Silicon on the gallium sublattice at the Ga core of an undissociated 60° perfect dislocation in GaP [F4̄3m] (Burgers vector 1/2⟨110⟩, line along ⟨110⟩, glide plane (111), core structure: glide set, with a 5/7 ring and a single period, one defect per 15.4 Å of line) was studied in dielectric-dependent r2SCAN hybrid on r2SCAN geometries (remark: the same calculation in r2SCAN missed its lab check in Si; includes the potential of a charged line, which depends on the cell), where its defect–dislocation interaction energy at EF = Eg/2 above the VBM, attraction counted as positive, charge -1 at the core and +1 in bulk equals 0.80 eV.

Within r2SCAN meta-GGA, As_Si at the Si core of the 90° Shockley partial dislocation in SiC [F4̄3m] (Burgers vector 1/6⟨112⟩, line along ⟨110⟩, glide plane (111), core structure: glide set, with the double-period reconstruction, one defect per 12.3 Å of line) (remark: this method missed its lab check in Si) is found to have a defect–dislocation binding energy at EF = EV + 0.52 eV, positive for attraction of 0.91 eV and a defect–dislocation binding energy at EF = EV + 1.72 eV, positive for attraction of 0.91 eV.

Ti_Ga substitutional defect in the Ga core of a pure-edge Lomer dislocation in GaAs [F4̄3m] (Burgers vector 1/2⟨110⟩, line along ⟨110⟩, glide plane (001), core structure: 5/7 ring, one defect per 16.0 Å of line) was studied in dielectric-dependent r2SCAN hybrid on r2SCAN geometries (remark: the same calculation in r2SCAN missed its lab check in Si; may be much too strong, as the cell's other dislocations add to the shear; the crystal between the cell's cores is strongly sheared), where its segregation energy to the dislocation for charge state 0, sign chosen so that positive means attraction equals 0.53 eV.

Within dielectric-dependent r2SCAN hybrid on r2SCAN geometries, Si_Sb at the Sb core of the 90° Shockley partial dislocation in GaSb [F4̄3m] (Burgers vector 1/6⟨112⟩, line along ⟨110⟩, glide plane (111), core structure: glide set, with the double-period reconstruction, one defect per 17.3 Å of line) (remark: the same calculation in r2SCAN missed its lab check in Si; includes the potential of a charged line, which depends on the cell; an electronic state is unsure) is found to have a segregation energy to the dislocation for charge state -1, sign chosen so that positive means attraction of 0.40 eV.

Within r2SCAN meta-GGA, substitutional As on the Se site at the Zn-core 30° Shockley partial in ZnSe [F4̄3m] (Burgers vector 1/6⟨112⟩, line along ⟨110⟩, glide plane (111), core structure: glide set, unreconstructed, one defect per 16.0 Å of line) (remark: this method missed its lab check in Si; includes the potential of a charged line, which depends on the cell) is found to have a defect–dislocation binding energy at EF = EV + 0.57 eV, positive for attraction of 0.68 eV and a defect–dislocation binding energy at EF = EV + 1.56 eV, positive for attraction of 0.68 eV.

Substitutional O on the P site at the In-core 30° Shockley partial in InP [F4̄3m] (Burgers vector 1/6⟨112⟩, line along ⟨110⟩, glide plane (111), core structure: glide set, with its core atoms paired along the line, one defect per 16.7 Å of line) was studied in HSE06 on r2SCAN geometries (remark: the same calculation in r2SCAN missed its lab check in Si; includes the potential of a charged line, which depends on the cell), where its segregation energy to the dislocation for charge state +1, sign chosen so that positive means attraction equals 0.81 eV.

Substitutional Zr on the W site at the 1/2⟨111⟩ 71° mixed dislocation in W [Im3̄m] (dislocation with b = 1/2⟨111⟩ lying along ⟨111⟩ in the (110) slip plane, defect–image distance 8.2 Å along the line) was studied in DFT (PBEsol) (remark: the same calculation in r2SCAN missed its lab check), where its dislocation binding energy Eb (Eb > 0 means attraction) equals 0.86 eV.

Within r2SCAN on PBEsol geometries, Sn on Zr's site at the prismatic ⟨a⟩ edge dislocation in Zr [P63/mmc] (Burgers vector 1/3⟨11-20⟩, line along [0001], glide plane (1-100), one defect per 10.2 Å of line) (remark: this method missed its lab check in other metals) is found to have a dislocation binding energy Eb (Eb > 0 means attraction) of 0.37 eV.

Interstitial Ti at the perfect 60° dislocation in Si [Fd-3m] (Burgers vector 1/2⟨110⟩, line along ⟨110⟩, glide plane (111), core structure: glide set, with a 5/7 ring and its core atoms paired along the line, one defect per 15.4 Å of line) was studied in HSE06 on r2SCAN geometries (remark: the same calculation in r2SCAN missed its lab check), where its segregation energy to the dislocation for charge state +1, sign chosen so that positive means attraction equals 0.29 eV.

Within HSE06 on r2SCAN geometries, Zn_Al at the Al core of the 90° Shockley partial dislocation in AlAs [F4̄3m] (Burgers vector 1/6⟨112⟩, line along ⟨110⟩, glide plane (111), core structure: glide set, with the double-period reconstruction, one defect per 16.1 Å of line) (remark: the same calculation in r2SCAN missed its lab check in Si; includes the potential of a charged line, which depends on the cell) is found to have a defect–dislocation binding energy at EF = EV + 0.94 eV, positive for attraction of 1.06 eV and a defect–dislocation binding energy at EF = EV + 1.68 eV, positive for attraction of -0.09 eV.

Within HSE06 on r2SCAN geometries, Sc substituting for Ga at a c-type threading screw dislocation (TSD) in GaN [P6₃mc] (b = [0001], line direction [0001], lowest-energy core found, one defect every 10.4 Å along the line) (remark: the same calculation in r2SCAN missed its lab check in Si) is found to have a segregation energy to the dislocation for charge state 0, sign chosen so that positive means attraction of 0.89 eV.

Mn on B's site at the P core of the 30° Shockley partial in BP [F-43m] (Burgers vector 1/6⟨112⟩, line along ⟨110⟩, glide plane (111), core structure: glide set, with its core atoms paired along the line, one defect per 12.8 Å of line) was studied in dielectric-dependent r2SCAN hybrid on r2SCAN geometries (remark: the same calculation in r2SCAN missed its lab check in Si), where its defect–dislocation interaction energy at EF = Eg/2 above the VBM, attraction counted as positive, charge 0 at the core and -1 in bulk equals 1.85 eV.